First-principles data

Calculations on Rb2Te7 [No. 83] with r2SCAN+rVV10 yield a lowest of the three principal plasma energies of 1.69 eV, a solar absorption efficiency of a flat surface of 27 %, a plasmonic figure of merit −ε′/ε″ at 1064 nm of 5.11, a R at 1064 nm of 88 %, a visible light transmittance of a film 10 nm thick of 71 % and a polarization-dependent reflectance difference (1064 nm) of 21 points. With r2SCAN, we obtain for BaTaS3 [No. 194] a lowest of the three principal plasma energies of 1.55 eV, a solar absorption efficiency of a flat surface of 70 %, a plasmonic figure of merit −ε′/ε″ at 633 nm of 0.00, a R at 633 nm of 25 % and a visible light transmittance of a film 10 nm thick of 57 %. With PBEsol, we obtain for HfNi4P2 [No. 136] (wavelength: 633, thickness: 10) a lowest of the three principal plasma energies of 3.22 eV, an intermediate-to-maximum principal plasma frequency ratio of 0.89, a R at 633 nm of 47 %, a plasmonic figure of merit −ε′/ε″ at 633 nm of 0.08, a L* colour parameter of 72 and a CIELAB a* of 1. Calculations on NaCu4S4 [No. 164] (wavelength: 633, thickness: 10) with r2SCAN+rVV10 yield a lowest of the three principal plasma energies of 0.27 eV, a transparency bandwidth above the lowest plasmon energy of 0.63 eV, a R at 633 nm of 14 %, a plasmonic figure of merit −ε′/ε″ at 633 nm of 0.00, a L* colour parameter of 51 and a CIELAB a* of -4. With r2SCAN+rVV10, we obtain for RbKI3 [No. 8] a lowest of the three principal plasma energies of 0.01 eV, a solar absorption efficiency of a flat surface of 65 %, a plasmonic figure of merit −ε′/ε″ at 633 nm of 0.00 and a R at 633 nm of 37 %. Calculations on YCd3 [No. 221] (wavelength: 633, thickness: 10) with PBE yield a lowest of the three principal plasma energies of 5.89 eV, a lowest plasmon energy ħω_pl of 9.82 eV, a transparency bandwidth above the lowest plasmon energy of 1.07 eV, a R at 633 nm of 61 %, a plasmonic figure of merit −ε′/ε″ at 633 nm of 0.61 and a L* colour parameter of 80. Calculations on TiSCl [No. 59] (wavelength: 443, thickness: 10) with r2SCAN yield a lowest of the three principal plasma energies of 0.56 eV, a transparency bandwidth above the lowest plasmon energy of 0.00 eV, a R at 443 nm of 27 %, a plasmonic figure of merit −ε′/ε″ at 443 nm of 0.00, a L* colour parameter of 55 and a CIELAB a* of -2. Calculations on Ba3SrPd2 [No. 164] (wavelength: 633, thickness: 200) with PBEsol yield a lowest of the three principal plasma energies of 1.77 eV, an intermediate-to-maximum principal plasma frequency ratio of 1, a R at 633 nm of 48 %, a plasmonic figure of merit −ε′/ε″ at 633 nm of 0.22, a L* colour parameter of 74 and a CIELAB a* of -2. Calculations on MgBiSb2 [No. 123] with r2SCAN+rVV10 yield a lowest of the three principal plasma energies of 6.73 eV, a solar absorption efficiency of a flat surface of 10 % and a plasmonic figure of merit −ε′/ε″ at 300 nm of 0.00. With r2SCAN+rVV10, we obtain for Cs2BH4 [No. 156] a lowest of the three principal plasma energies of 0.25 eV, a solar absorption efficiency of a flat surface of 72 %, a plasmonic figure of merit −ε′/ε″ at 633 nm of 0.00, a R at 633 nm of 6 %, a visible light transmittance of a film 10 nm thick of 95 % and a polarization-dependent reflectance difference (633 nm) of 11 points. Calculations on KRh2P2 [I4/mmm] (wavelength: 633, thickness: 10) with PBEsol yield a lowest of the three principal plasma energies of 1.34 eV, a R at 633 nm of 34 %, a plasmonic figure of merit −ε′/ε″ at 633 nm of 0.00, a L* colour parameter of 68, a CIELAB a* of -3 and a b* value of -7. With r2SCAN, we obtain for LiMgPdSi [No. 216] a lowest of the three principal plasma energies of 6.53 eV, a solar absorption efficiency of a flat surface of 34 %, a plasmonic figure of merit −ε′/ε″ at 633 nm of 1.83, a R at 633 nm of 64 % and a visible light transmittance of a film 10 nm thick of 88 %.